Calculated properties

r²SCAN run on monoclinic HfO2 (P21/c), In on Hf's site next to Zr on Hf's site finished: complex binding energy for (In(Hf)–Zr(Hf))⁻¹ formed from In(Hf)⁻¹ + Zr(Hf)⁰ (> 0 is attractive) = 0.02 eV